Q: What does r2SCAN give for Cl substituting for Si at the coincidence interface of B20 CoSi(001) with Ru(0001) (interfacial solute density of one atom per 0.96 nm², 5:15 surface cells in coincidence at 11.6°, ruthenium layer strained by 2.5% and -1.4%) (remark: this method missed its lab check; an idealized interface, with no sites tried inside the Ru; r2SCAN probably overstates its magnetism; may not be fully relaxed; the host has moments that may be an artifact; the interface was relaxed in a higher electronic state; the conductor would break within itself first)?
A: The solute-induced change in the work of separation per solute atom in the Rice-Wang model, solute on the CoSi side after fracture (negative = embrittling) is -3.62 eV and the shift in the work of separation per unit interface area due to segregation, for cleavage leaving the solute on CoSi is -0.60 J/m².

Task: estimate the r2SCAN result for Sb at the Σ7 (321)[-111] STGB of bcc Mo (one solute per 0.93 nm² of boundary area) (remark: only its sign was checked against measurements).
Answer: solute-induced change in the work of separation per solute atom in the Rice-Wang model, lowest-energy site on either fracture surface (negative = embrittling) -2.43 eV and change in ideal work of separation per area, solute in its most stable free-surface site on either side -0.42 J/m²

Q: What does r2SCAN give for Co substituting for Ni at the coincidence interface of NiAl(110) with Si-terminated 3C-SiC(111) (one solute atom per 1.16 nm², matched at 10:14 surface cells, rotated by 10.9°, SiC strained by 1.4% and -0.6%) (remark: this method missed its lab check; an idealized interface, with no sites tried inside the SiC; includes a transfer of charge that parted faces wouldn't have)?
A: The solute-induced change in the work of separation per solute atom in the Rice-Wang model, solute on the SiC side after fracture (negative = embrittling) is 1.44 eV and the shift in the work of separation per unit interface area due to segregation, for cleavage leaving the solute on SiC is 0.20 J/m².

Task: estimate the RPBE result for fcc Cu symmetric tilt Σ5 (210)/[001] GB with Hf solute (one solute per 0.86 nm² of boundary area) (remark: only its sign in r2SCAN was checked against measurements).
Answer: solute-induced change in the work of separation per solute atom in the Rice-Wang model, lowest-energy site on either fracture surface (negative = embrittling) 0.43 eV